InZnAuSe$_3$ (No. 1)
functional: PET-OMAD-S (machine-learned potential)
atomic volume: 25.5 A^3/atom

VTiB$_2$ (No. 26), pressure: 10 GPa
functional: PBEsol
atomic volume: 9.3 A^3/atom

InAu$_2$Pd (No. 156), [11$\bar{2}$0] axis strained uniaxially by -0.75%
functional: PBEsol
atomic volume: 17.5 A^3/atom

Cu$_8$Ag (No. 12)
functional: EAM (force field)
atomic volume: 12.6 A^3/atom